rSCAN predicts that CrTi₂HfN₄ (space group Pmmm, #47) (+2% biaxial strain in the (001) plane) has a magnetic moment of 0.26 Bohr magnetons per atom.

GGA-PBE predicts that D019 Mn₃Ga (on the lattice of Mn3Sn) (remark: doubtful) has a magnetic moment of 2.17 Bohr magnetons per atom. In experiments on unstrained Mn3Ga (Ni3Sn type (D0_19), P63/mmc), the saturation moment per atom is 0.015 μB (0 K, from saturation magnetization).

GGA-PBE gives FePd₂PtNi₄ (space group P4mm, #99) a magnetic moment of 0.80 Bohr magnetons per atom.

GGA-PBEsol predicts that CoCu (space group P-6m2, #187) (-0.8% biaxial strain in the (11-20) plane) has a magnetic moment of 0.81 Bohr magnetons per atom.

GGA-PBE predicts that BaSrFeBiO₆ (space group F-43m, #216) (+1% uniaxial strain along [110]) (remark: not the ground state) has a magnetic moment of 0.30 Bohr magnetons per atom.

PBE+U gives MnBO₃ (space group C2/c, #15) a magnetic moment of 0.80 Bohr magnetons per atom.

r²SCAN gives Rb₃MnF₇ (space group P4/mbm, #127) a magnetic moment of 0.27 Bohr magnetons per atom.

GGA-PBEsol gives Sr₂TiRuO₆ (space group I4/m, #87) a magnetic moment of 0.00 Bohr magnetons per atom.

r²SCAN gives TiVO4 (space group Imm2) a magnetic moment of 0.17 Bohr magnetons per atom.

LDA+U gives CdCoO3 (space group P4/mmm) (started as P4/mbm) a magnetic moment of 0.49 Bohr magnetons per atom.

GGA-PBEsol predicts that cattierite (CoS₂) has a magnetic moment of 0.27 Bohr magnetons per atom. When it is measured, the saturation moment per atom is 0.28 μB (pyrite).

r²SCAN predicts that Sr₃ScCoO₆ (space group R-3c, #167) has a magnetic moment of 0.00 Bohr magnetons per atom.

r²SCAN+rVV10 predicts that Sc₂MnS₄Cl₂ (space group I4/mmm, #139) has a magnetic moment of 0.33 Bohr magnetons per atom.

rev-vdW-DF2 predicts that FeCuO₄ (space group Amm2, #38) has a magnetic moment of 0.05 Bohr magnetons per atom.

GGA-PBEsol predicts that MnFePd₃Pt₃ (space group Amm2, #38) has a magnetic moment of 1.09 Bohr magnetons per atom.

DFT-LDA predicts that SrRuO₃ (space group I4/mcm, #140) (-3% biaxial strain in the (001) plane) has a magnetic moment of 0.19 Bohr magnetons per atom. When unstrained SrRuO3 (orthorhombic) is measured, the saturation moment per atom is 0.28 μB (low temperature).